First-principles data

Ca<sub>2</sub>H<sub>2</sub>BrI (space group P4mm, no. 99), constrained to the Sr<sub>2</sub>H<sub>2</sub>BrI lattice by DFT-LDA → lowest optical phonon at the zone centre (negative if imaginary) 61.82 cm⁻¹, mean electronic relative permittivity 4.607, long-wavelength refractive index (mean over directions) 2.146, birefringence (extraordinary less ordinary index) 0.003
AcTlSe2 (space group R-3m) by PET-OMat-S (machine-learned potential) → bulk modulus 33 GPa
TiZrSnSe<sub>6</sub> (space group R3, no. 146) by HSE (remark: doubtful: it includes the strain energy of another functional's geometry) → energy of formation -1.0 eV/atom
Zr<sub>3</sub>As<sub>4</sub> (space group I-43d, no. 220) by GGA-PBEsol → volume 19 Å³/atom
SrAg<sub>2</sub>Y (space group Fm-3m, no. 225) by GGA-PBEsol → elastic constant C44 23.96 GPa, Drude plasma energy (mean over directions) 5.317 eV, resistivity times mean free path, ρλ (mean over directions) 10.30 10⁻¹⁶ Ω m², Poisson's ratio (Hill average) 0.319, longitudinal speed of sound in a polycrystal 3.548 km/s, transverse speed of sound in a polycrystal 1.828 km/s
VFeF<sub>6</sub> (space group R-3, no. 148) by HSE → volume 13 Å³/atom
BaCuSn<sub>2</sub> (space group R-3m, no. 166) by MACE-MPA-0 (machine-learned potential) → energy of formation -0.4 eV/atom
IrRu<sub>2</sub> (space group I4/mmm, no. 139) by GGA-PBEsol → density of states within about 0.2 eV of the Fermi level 0.938 states/eV per atom, mean Fermi velocity 5.853 10⁵ m/s, Drude plasma energy (mean over directions) 9.273 eV, Drude plasma energy (in the basal plane) 9.575 eV, Drude plasma energy (along c) 8.636 eV, resistivity times mean free path, ρλ (mean over directions) 4.412 10⁻¹⁶ Ω m²
Sr3OTe2 (space group P-3m1) by DFT-LDA → energy of formation -2.0 eV/atom
K<sub>2</sub>ThGeSeS<sub>3</sub> (space group Pm, no. 6) by GGA-PBEsol (remark: doubtful) → hole mass (harmonic mean over directions) 0.604 m_e
Al<sub>5</sub>N<sub>2</sub>PSbAs (space group Cm, no. 8) by PET-MAD-S 1.6 (machine-learned potential) → energy of formation -0.6 eV/atom
CaPdO<sub>3</sub> (space group Cmcm, no. 63) by DFT-LDA → mean electron mass 0.96 m_e
Fr<sub>2</sub>AgBiBr<sub>6</sub> (space group Fm-3m, no. 225) by GAM → mean electron mass 0.30 m_e
Mg<sub>2</sub>Zn<sub>2</sub>S<sub>3</sub>Te (space group R3m, no. 160) by TM (remark: doubtful: the cell isn't fully relaxed) → volume 23 Å³/atom
BaB<sub>2</sub>PbO<sub>6</sub> (space group R-3, no. 148) by SCAN → mean electron mass 0.85 m_e
LaNi (space group C2/m) by r²SCAN → density of states within about 0.4 eV of the Fermi level 1.154 states/eV per atom, highest zone-centre vibration of the computed cell 239.5 cm⁻¹